Computed values

We ran EV93 on a Li-on-Pd substitution (LiPd) (site 1 of 2) in Fe5PtPd4 [P4/mmm, tetragonal] (doped with 25% lithium) and found that its density of states within about 0.4 eV of the Fermi level is 0.703 states/eV per atom, its spin polarisation near the Fermi level is -59.42 %, its net spin moment of the cell is 15.49 μB and its largest spin moment on one atom is 2.980 μB.
We ran optB88-vdW on a Br-on-S substitution (BrS) (site 4 of 4) in TaPt3S4Se4 [P3m1, trigonal] (1 of 12 replaced) (remark: doubtful: it includes the strain energy of another functional's geometry) and found that its substitution energy is -0.05 eV.
When the (001) surface plane of TaPt2 [Cmcm, orthorhombic] (thickness t = 7.1 Å) is calculated with HSE06, the theoretical band gap is 0.00 eV.
We ran r²SCAN on Ti3WAl2C2 [P3m1, trigonal] and found that its formation energy is -0.69 eV per atom.
We ran HSE06 on the (100) surface plane of Y2ScGe2 [P4/mbm, tetragonal] (thickness t = 3.6 Å) and found that its density of states within about 0.2 eV of the Fermi level is 1.057 states/eV per atom.
We ran LDA on the (110) surface plane of Sc4SbBi3 [P2/c, monoclinic] (thickness t = 10.6 Å) (remark: doubtful: it includes the strain energy of another functional's geometry) and found that its surface energy is 0.95 J/m².
We ran HSE06+D3 on an isolated sheet of Li2PdI6 [P-31m, trigonal] (2-layer) and found that its theoretical band gap is 1.45 eV.
We ran PBEsol on a neutral Ba vacancy in BaInTaO5 [C2/c] (32-atom cell, from the pure elements) and found that its formation energy is 9.62 eV.